Task: estimate the DFT-PBEsol result for a neutral arsenic vacancy (VAs) (site 4 of 4) in ordered AlP₀.₅As₀.₅ in R3m (48-atom cell, from the pure elements).
Answer: formation energy 3.79 eV

Task: estimate the DFT (LDA) result for Nb₂Mn₃Ge in P6₃/mmc.
Answer: density of states within about 0.4 eV of the Fermi level 1.180 states/eV per atom, spin polarisation near the Fermi level 37.67 % and largest spin moment on one atom 0.861 μB

Q: What does DFT-r2SCAN give for a neutral antimony vacancy (VSb) (next to 1 Ga and 3 In) in ordered In₀.₇₅Ga₀.₂₅Sb in Pmm2 (32-atom cell)?
A: The mean outward shift of the defect site's first shell of neighbours is -0.301 Å and the largest shift of a host atom is 0.673 Å.

Task: estimate the MACE-MPA-0 (machine-learned potential) result for the TaMnCo₂(110) surface in Fm-3m (6.2 Å film).
Answer: surface energy 2.04 J/m²